Simulation summary

r2SCAN gives Rb2Al2O(OH)6 in Aea2 a density of 2.82 g/cc, a decomposition energy ΔE_d (compound minus competing phases) of -10 meV per atom and an atomisation energy per atom of 4.41 eV atom⁻¹.

r²SCAN+U predicts that NbV₃O₈ in P2/m has a B_0 of 217 GPa.